ordered Mg<sub>0.5</sub>Zn<sub>0.5</sub>NaF<sub>3</sub> in Fm-3m, #225 / vdW-DF3-opt1 / m<sub>e</sub>*: 0.52 m₀
CaAl2S4 in I422 / revTPSS / volume: 22 Å3/atom
BiSbOS<sub>2</sub> in P4/nmm, #129, biaxially strained by +3% in the (001) plane, cell otherwise fixed / rVV10 (remark: without LO-TO splitting) / maximum zone-center phonon frequency (no LO-TO splitting): 433 cm⁻¹
Ba<sub>2</sub>IrH<sub>5</sub> in I4mm, #107 / PBEsol (remark: without LO-TO splitting) / maximum zone-center phonon frequency (no LO-TO splitting): 1915 cm⁻¹
BaBi<sub>2</sub>Al<sub>2</sub>O<sub>7</sub> in R32, #155 / MACE-MPA-0 (machine-learned potential) / enthalpy of formation: -2.4 eV atom⁻¹
HfTi<sub>2</sub>V<sub>6</sub>Mn<sub>3</sub> in Immm, #71, ε<sub>biax</sub> = -1.2% in the (001) plane / r2SCAN / calculated energy band gap: 0.0 eV
AgGaSe2O8 in C2/m, -3% biaxial strain in the (001) plane / AM05 / calculated E<sub>g</sub>^dir: 1.722 eV
Rb<sub>2</sub>SF<sub>4</sub>Br<sub>2</sub> in I4/mmm, #139 / vdW-DF3-opt2 / Voigt–Reuss–Hill shear modulus: 3.89 GPa / Hill-averaged Young's modulus: 10.90 GPa / elastic stiffness constant C<sub>11</sub>: 33.20 GPa / elastic stiffness constant C<sub>12</sub>: 9.33 GPa / elastic stiffness constant C<sub>13</sub>: 12.79 GPa